DFT results

## monoclinic Ca2Fe2Sn2C [C2/m]
DFT-PBEsol results
average of the 3 shortest interatomic distances from the Sn site: 2.505 Å

## LaRuSnSi [P21/m]
DFT-r2SCAN results
average of the 3 shortest interatomic distances from the Sn site: 2.793 Å